Ca3STe2 in I4/mmm by PET-OMat-S (machine-learned potential) -> K$_0$ 40 GPa
hexagonal Ta$_3$Ti$_3$Ge$_2$Si in P$\bar{6}$2m, hexagonal by PET-OMat-S (machine-learned potential) (remark: without LO-TO splitting) -> highest Γ-point phonon frequency 475 cm-1
trigonal Mg$_6$Pd$_2$Al in P$\bar{3}$m1, trigonal by DFT (r2SCAN) -> mean atomic volume 18.0 Å^3/atom
tetragonal Co$_2$PtNi in I4/mmm, tetragonal, -3% biaxial strain in (100), no Poisson relaxation by EAM (force field) -> lowest Γ-point phonon frequency excluding acoustic modes (imaginary reported as negative) 163.2 cm-1
Ba2CaSrTaNbO9 in P3m1 by DFT (r2SCAN) -> average electronic part of the relative permittivity 4.065, direction-averaged n(0) 2.016, birefringence Δn (n$_e$ − n$_o$) -0.071
Ge9Si in R3m by DFT (r2SCAN) -> hole effective mass m$_h$* harmonically averaged over directions 0.071 m0
CuAl2-type Ta2Ni in I4/mcm, +1% biaxial strain in the (100) plane by r²SCAN+SOC -> DOS within ~0.2 eV of E$_F$ 0.874 states/eV per atom, strain-induced change in total energy 3.381 meV/atom, average in-plane stress (tensile positive) 3.505 GPa
rhombohedral ScAl$_2$CNO in R$\bar{3}$m, rhombohedral, under uniaxial strain of -3% in the [11$\bar{2}$0] direction by hybrid DFT (HSE06) -> theoretical E$_g$ (direct) 1.405 eV, strain-induced change in total energy 11.39 meV/atom, uniaxial stress (tension positive) -11.12 GPa
hexagonal Ni$_2$Ir in P$\bar{6}$m2, hexagonal by PET-OMat-S (machine-learned potential) -> K$_0$ 234 GPa
trigonal DyMn$_2$O$_6$ in P$\bar{3}$1m, trigonal by DFT (PBEsol) -> highest spin magnetic moment among all atomic sites 4.986 Bohr magnetons
Na2CdI4 in Cmmm by r²SCAN+D4 -> mean atomic volume 36.1 Å^3/atom
triclinic Bi$_4$O$_7$ in P$\bar{1}$, triclinic, ε$_{biax}$ = +2% in the (001) plane by r²SCAN+D3(BJ) -> average electronic part of the relative permittivity 6.017, direction-averaged n(0) 2.453
orthorhombic CaMg$_2$S$_3$ in Immm, orthorhombic by DFT (r2SCAN) -> enthalpy of formation -1.90 eV atom⁻¹
cubic Y$_3$AlN in Pm$\bar{3}$m, cubic by DFT (PBEsol) -> enthalpy of formation -1.03 eV atom⁻¹
In2PSb in P3m1 by HISS (remark: doubtful: the gap is so narrow that the bands may be inverted) -> electron effective mass m* 0.08 m0
cubic NbAgNi$_4$ in F$\bar{4}$3m, cubic by DFT (PBEsol) -> enthalpy of formation -0.18 eV atom⁻¹